Computed values

formula	case	theory	remark	shortest bond from adsorbate Cl to surface Ir [Å]	largest Si-Cl bond length change, adsorbed minus free molecule [Å]	largest Si-C bond length change, adsorbed minus free molecule [Å]	largest C-H bond length change, adsorbed minus free molecule [Å]
SiMeCl3 adsorbed on Ir(111), with a quarter layer of O in fcc hollows (2×2)	coverage 0.98 per nm², intact	r²SCAN+rVV10	at best metastable, as a reacted form is lower in r2SCAN+rVV10	2.62	0.060	-0.006	0.001